Ru(0001) covered by a quarter monolayer of hcp-hollow O in a (2×2) structure, band of the bend of CH bonded to two C and Ru (mixed with the skeletal bend at CH bonded to two C and Ru; the 4th highest in wavenumber of 5 such; 11 modes per cell) at the reacting site after the step RuCp2 → C10H9Ru* + H* (RuCp2 dissociates at a C-H bond of a ring), 1.0 nm² cell; r2SCAN+rVV10 (remark: the product may have lower forms); relative contribution of the named vibration to the band 78 %
α-cristobalite SiO2(101) with 4.9 single silanols per nm², band of the bend of OH bonded to Si (mixed with the Si-O stretch of OH bonded to Si; the lower in wavenumber of 2 such; one mode per cell) at the reacting site before the step O-HfCl3* + iPrOH → O-HfCl2(OiPr)* + HCl (earlier: HfCl4 binds at O-H and loses Cl as HCl), 1.6 nm² cell; r2SCAN+rVV10; relative contribution of the named vibration to the band 70 %
hydroxylated (0001) surface of α-Al₂O₃ at a bridging OH coverage of 15.3 nm⁻², band of the symmetric Si-C stretch of CH3 bonded to Si (one mode per cell) at the reacting site after the step O-H* + SiMe3Cl → O-SiMe3* + HCl, 1.4 nm² cell; r2SCAN+rVV10 (remark: the product may have lower forms; less sure, as it couples to atoms that were held); relative contribution of the named vibration to the band 54 %
β-Si3N4(0001) with 6.0 NH2 and 6.0 NH per nm², band of the bend of CH bonded to two C and Ru (mixed with the C-C stretch of CH bonded to two C and Ru; the highest in wavenumber of 7 such; 2 modes per cell) at the reacting site after the step Ru(chd)(CO)3 → Ru(chd)(CO)2* + CO (chd = 1,3-cyclohexadiene), 1.5 nm² cell; r2SCAN+rVV10 (remark: the product may have lower forms); relative contribution of the named vibration to the band 46 %